DFT results

Task: estimate the r2SCAN ΔSCF on r2SCAN+rVV10 geometries result for a surface Zr atom (bonded to 6 O and H, and to C of the adsorbate; 1.5 Å below the adsorbate-free surface's top heavy atom) beside intact adsorbed Zr(NEtMe)4 on bare m-ZrO2(-111) surface (coverage 0.75 per nm²) (remark: its lab check passed, but had no case like this; its calibration, in a metal, may not carry over; less sure, as electrons probably drifted into a level that the hole pulls down; less sure for a transition metal in a compound).
Answer: core-level Zr 3d5/2 binding energy (from the vacuum level of the adsorbate-free surface, calibrated to one measured line) 186.64 eV